Calculated properties

ZrGa2 (Cmmm), r2SCAN structure, axes a < c < b | PBEsol | ballistic conductance per area (across the (111) plane): 0.421 ×10¹⁵ S/m²
In$_{11}$Sr$_{3}$ (Immm, orthorhombic), r²SCAN geometry, a < b < c setting | r²SCAN + spin-orbit coupling | ballistic conductance per area (across the (001) plane): 0.339 ×10¹⁵ S/m² | ballistic conductance per area (across the (100) plane): 0.366 ×10¹⁵ S/m² | ballistic conductance per area (across the (010) plane): 0.301 ×10¹⁵ S/m² | ballistic conductance per area (across the (110) plane): 0.359 ×10¹⁵ S/m² | ballistic conductance per area (across the (101) plane): 0.361 ×10¹⁵ S/m² | ballistic conductance per area (across the (011) plane): 0.329 ×10¹⁵ S/m²
3R-Nb$_{2}$CS$_{2}$, structure optimized with r2SCAN | r²SCAN + spin-orbit coupling (remark: without dispersion, so weakly bound layers or chains may lie too far apart) | ballistic conductance per area (across the (0001) plane): 0.122 ×10¹⁵ S/m² | ballistic conductance per area (across the (10-10) plane): 0.480 ×10¹⁵ S/m² | ballistic conductance per area (across the (11-20) plane): 0.485 ×10¹⁵ S/m² | ballistic conductance per area (across the (10-11) plane): 0.479 ×10¹⁵ S/m²
full-Heusler SnPd$_{2}$Lu, structure optimized with r2SCAN | HSE06 | ballistic conductance per area (across the (001) plane): 0.522 ×10¹⁵ S/m² | ballistic conductance per area (across the (110) plane): 0.551 ×10¹⁵ S/m² | ballistic conductance per area (across the (111) plane): 0.567 ×10¹⁵ S/m²
Ir$_{3}$Y$_{2}$Si$_{5}$ (Ibam, orthorhombic), r2SCAN-relaxed structure, c < a < b | PBEsol | ballistic conductance per area (across the (001) plane): 0.300 ×10¹⁵ S/m² | ballistic conductance per area (across the (100) plane): 0.220 ×10¹⁵ S/m² | ballistic conductance per area (across the (010) plane): 0.237 ×10¹⁵ S/m² | ballistic conductance per area (across the (110) plane): 0.240 ×10¹⁵ S/m² | ballistic conductance per area (across the (101) plane): 0.285 ×10¹⁵ S/m² | ballistic conductance per area (across the (011) plane): 0.290 ×10¹⁵ S/m²
LaAg2 (Imma), r2SCAN structure, axes a < b < c | r²SCAN + spin-orbit coupling | ballistic conductance per area (across the (111) plane): 0.518 ×10¹⁵ S/m²
PdHg (P213), r2SCAN structure | r²SCAN + spin-orbit coupling | ballistic conductance per area (across the (001) plane): 0.535 ×10¹⁵ S/m² | ballistic conductance per area (across the (110) plane): 0.540 ×10¹⁵ S/m² | ballistic conductance per area (across the (111) plane): 0.545 ×10¹⁵ S/m²
B31 RhGe, DFT-r2SCAN optimised structure, b$_{0}$ < a$_{0}$ < c$_{0}$ | PBEsol | ballistic conductance per area (across the (111) plane): 0.651 ×10¹⁵ S/m²
La4RuCd (F-43m), r2SCAN structure | HSE06 | ballistic conductance per area (across the (001) plane): 0.181 ×10¹⁵ S/m² | ballistic conductance per area (across the (110) plane): 0.182 ×10¹⁵ S/m² | ballistic conductance per area (across the (111) plane): 0.180 ×10¹⁵ S/m²
Mo$_{3}$S$_{3}$Br (R-3, rhombohedral), structure optimized with r2SCAN | r²SCAN + spin-orbit coupling | ballistic conductance per area (across the (0001) plane): 0.169 ×10¹⁵ S/m² | ballistic conductance per area (across the (10-10) plane): 0.191 ×10¹⁵ S/m² | ballistic conductance per area (across the (11-20) plane): 0.193 ×10¹⁵ S/m² | ballistic conductance per area (across the (10-11) plane): 0.186 ×10¹⁵ S/m²
SnNb$_{2}$C MAX phase (P6$_{3}$/mmc, hexagonal), structure optimized with r2SCAN | r2SCAN | ballistic conductance per area (across the (0001) plane): 0.462 ×10¹⁵ S/m² | ballistic conductance per area (across the (10-10) plane): 0.721 ×10¹⁵ S/m² | ballistic conductance per area (across the (11-20) plane): 0.708 ×10¹⁵ S/m² | ballistic conductance per area (across the (10-11) plane): 0.714 ×10¹⁵ S/m²
NiAs-type BiNi | HSE06 (remark: not checked against measurements) | ballistic conductance per area (across the (0001) plane): 0.777 ×10¹⁵ S/m² | ballistic conductance per area (across the (10-10) plane): 0.809 ×10¹⁵ S/m² | ballistic conductance per area (across the (11-20) plane): 0.834 ×10¹⁵ S/m² | ballistic conductance per area (across the (10-11) plane): 0.787 ×10¹⁵ S/m² | ballistic conductance per area (mean over all planes): 0.788 ×10¹⁵ S/m²
Tl$_{2}$Ba (P6$_{3}$/mmc, hexagonal), structure optimized with r2SCAN | LAK | ballistic conductance per area (across the (0001) plane): 0.0456 ×10¹⁵ S/m² | ballistic conductance per area (across the (10-10) plane): 0.0697 ×10¹⁵ S/m² | ballistic conductance per area (across the (11-20) plane): 0.0699 ×10¹⁵ S/m² | ballistic conductance per area (across the (10-11) plane): 0.0654 ×10¹⁵ S/m²
CsHg2 (Imma), r2SCAN structure, axes a < b < c | r²SCAN + spin-orbit coupling | ballistic conductance per area (across the (111) plane): 0.236 ×10¹⁵ S/m²
TaRuTe4 (Pmn21), r2SCAN structure, axes a < b < c | PBEsol (remark: without dispersion, so weakly bound layers or chains may lie too far apart) | ballistic conductance per area (across the (111) plane): 0.226 ×10¹⁵ S/m²
Sc2Pd (Fd-3m), r2SCAN structure | r²SCAN + spin-orbit coupling (remark: it has a gap, or nearly one, in some functional, so may be no metal) | ballistic conductance per area (across the (001) plane): 0.120 ×10¹⁵ S/m² | ballistic conductance per area (across the (110) plane): 0.118 ×10¹⁵ S/m² | ballistic conductance per area (across the (111) plane): 0.121 ×10¹⁵ S/m²
A15 BiNb$_{3}$, structure optimized with r2SCAN | LAK | ballistic conductance per area (across the (001) plane): 0.176 ×10¹⁵ S/m² | ballistic conductance per area (across the (110) plane): 0.185 ×10¹⁵ S/m² | ballistic conductance per area (across the (111) plane): 0.188 ×10¹⁵ S/m²
Hf$_{2}$Si (I4/mcm, tetragonal) | RPBE (remark: not checked against measurements) | ballistic conductance per area (across the (001) plane): 0.538 ×10¹⁵ S/m² | ballistic conductance per area (across the (100) plane): 0.275 ×10¹⁵ S/m² | ballistic conductance per area (across the (110) plane): 0.270 ×10¹⁵ S/m² | ballistic conductance per area (across the (101) plane): 0.470 ×10¹⁵ S/m² | ballistic conductance per area (across the (111) plane): 0.426 ×10¹⁵ S/m² | ballistic conductance per area (mean over all planes): 0.384 ×10¹⁵ S/m²
Zn$_{2}$Sc (P6$_{3}$/mmc, hexagonal), structure optimized with r2SCAN | r2SCAN | ballistic conductance per area (across the (0001) plane): 0.438 ×10¹⁵ S/m² | ballistic conductance per area (across the (10-10) plane): 0.537 ×10¹⁵ S/m² | ballistic conductance per area (across the (11-20) plane): 0.539 ×10¹⁵ S/m² | ballistic conductance per area (across the (10-11) plane): 0.525 ×10¹⁵ S/m²
Sn$_{2}$NaAs$_{2}$ (R-3m, rhombohedral), structure optimized with r2SCAN | LAK (remark: without dispersion, so weakly bound layers or chains may lie too far apart) | ballistic conductance per area (across the (0001) plane): 0.146 ×10¹⁵ S/m² | ballistic conductance per area (across the (10-10) plane): 0.225 ×10¹⁵ S/m² | ballistic conductance per area (across the (11-20) plane): 0.229 ×10¹⁵ S/m² | ballistic conductance per area (across the (10-11) plane): 0.221 ×10¹⁵ S/m²
post-perovskite IrNaO$_{3}$, r²SCAN geometry, a < c < b setting | r2SCAN | ballistic conductance per area (across the (111) plane): 0.652 ×10¹⁵ S/m²
Na (P6$_{3}$/mmc, hexagonal), structure optimized with r2SCAN | PBEsol | ballistic conductance per area (across the (0001) plane): 0.525 ×10¹⁵ S/m² | ballistic conductance per area (across the (10-10) plane): 0.525 ×10¹⁵ S/m² | ballistic conductance per area (across the (11-20) plane): 0.525 ×10¹⁵ S/m² | ballistic conductance per area (across the (10-11) plane): 0.525 ×10¹⁵ S/m²
Al$_{3}$Hf$_{2}$ (Fdd2, orthorhombic), r2SCAN-relaxed structure, c < a < b | PBEsol | ballistic conductance per area (across the (001) plane): 0.494 ×10¹⁵ S/m² | ballistic conductance per area (across the (100) plane): 0.380 ×10¹⁵ S/m² | ballistic conductance per area (across the (010) plane): 0.327 ×10¹⁵ S/m² | ballistic conductance per area (across the (110) plane): 0.356 ×10¹⁵ S/m² | ballistic conductance per area (across the (101) plane): 0.460 ×10¹⁵ S/m² | ballistic conductance per area (across the (011) plane): 0.473 ×10¹⁵ S/m²
Ta$_{5}$Ge$_{3}$ (I4/mcm, tetragonal), structure optimized with r2SCAN | LAK | ballistic conductance per area (across the (001) plane): 0.284 ×10¹⁵ S/m² | ballistic conductance per area (across the (100) plane): 0.231 ×10¹⁵ S/m² | ballistic conductance per area (across the (110) plane): 0.234 ×10¹⁵ S/m² | ballistic conductance per area (across the (101) plane): 0.280 ×10¹⁵ S/m² | ballistic conductance per area (across the (111) plane): 0.277 ×10¹⁵ S/m²
Au$_{3}$Rb$_{2}$ (Immm, orthorhombic), r²SCAN geometry, a < b < c setting | LAK | ballistic conductance per area (across the (001) plane): 0.104 ×10¹⁵ S/m² | ballistic conductance per area (across the (100) plane): 0.251 ×10¹⁵ S/m² | ballistic conductance per area (across the (010) plane): 0.259 ×10¹⁵ S/m² | ballistic conductance per area (across the (110) plane): 0.301 ×10¹⁵ S/m² | ballistic conductance per area (across the (101) plane): 0.243 ×10¹⁵ S/m² | ballistic conductance per area (across the (011) plane): 0.245 ×10¹⁵ S/m²
BaPtCd2 (Cmcm), r2SCAN structure, axes a < c < b | PBEsol | ballistic conductance per area (across the (001) plane): 0.403 ×10¹⁵ S/m² | ballistic conductance per area (across the (100) plane): 0.433 ×10¹⁵ S/m² | ballistic conductance per area (across the (010) plane): 0.263 ×10¹⁵ S/m² | ballistic conductance per area (across the (110) plane): 0.420 ×10¹⁵ S/m² | ballistic conductance per area (across the (101) plane): 0.434 ×10¹⁵ S/m² | ballistic conductance per area (across the (011) plane): 0.377 ×10¹⁵ S/m²
Zn$_{3}$La$_{2}$Ge$_{6}$ (Cmcm, orthorhombic), r2SCAN-relaxed structure, c < a < b | PBEsol | ballistic conductance per area (across the (001) plane): 0.263 ×10¹⁵ S/m² | ballistic conductance per area (across the (100) plane): 0.259 ×10¹⁵ S/m² | ballistic conductance per area (across the (010) plane): 0.123 ×10¹⁵ S/m² | ballistic conductance per area (across the (110) plane): 0.255 ×10¹⁵ S/m² | ballistic conductance per area (across the (101) plane): 0.283 ×10¹⁵ S/m² | ballistic conductance per area (across the (011) plane): 0.258 ×10¹⁵ S/m²
AlAu (P2$_{1}$/m, monoclinic) | PBEsol (remark: not checked against measurements) | ballistic conductance per area (across the (111) plane): 0.541 ×10¹⁵ S/m² | ballistic conductance per area (mean over all planes): 0.551 ×10¹⁵ S/m²
ZrPd2 (I4/mmm), r2SCAN structure | HSE06 (remark: the lattice has imaginary phonons at 295 K in one or more functionals) | ballistic conductance per area (across the (001) plane): 0.429 ×10¹⁵ S/m² | ballistic conductance per area (across the (100) plane): 0.649 ×10¹⁵ S/m² | ballistic conductance per area (across the (110) plane): 0.649 ×10¹⁵ S/m² | ballistic conductance per area (across the (101) plane): 0.618 ×10¹⁵ S/m² | ballistic conductance per area (across the (111) plane): 0.635 ×10¹⁵ S/m²
Heusler AlScAu$_{2}$ | r2SCAN (remark: not checked against measurements; the lattice has imaginary phonons at 295 K in one or more functionals) | ballistic conductance per area (across the (001) plane): 0.689 ×10¹⁵ S/m² | ballistic conductance per area (across the (110) plane): 0.717 ×10¹⁵ S/m² | ballistic conductance per area (across the (111) plane): 0.764 ×10¹⁵ S/m² | ballistic conductance per area (mean over all planes): 0.724 ×10¹⁵ S/m²
theta-TaN (P-6m2), r2SCAN structure | HSE06 (remark: its Fermi surface is small, so slight doping could change this greatly) | ballistic conductance per area (across the (0001) plane): 0.0177 ×10¹⁵ S/m² | ballistic conductance per area (across the (10-10) plane): 0.0283 ×10¹⁵ S/m² | ballistic conductance per area (across the (11-20) plane): 0.0283 ×10¹⁵ S/m² | ballistic conductance per area (across the (10-11) plane): 0.0244 ×10¹⁵ S/m²
GaCuZr (P6$_{3}$/mmc, hexagonal), structure optimized with r2SCAN | PBEsol (remark: the lattice has imaginary phonons at 295 K in one or more functionals) | ballistic conductance per area (across the (0001) plane): 0.745 ×10¹⁵ S/m² | ballistic conductance per area (across the (10-10) plane): 0.625 ×10¹⁵ S/m² | ballistic conductance per area (across the (11-20) plane): 0.639 ×10¹⁵ S/m² | ballistic conductance per area (across the (10-11) plane): 0.709 ×10¹⁵ S/m²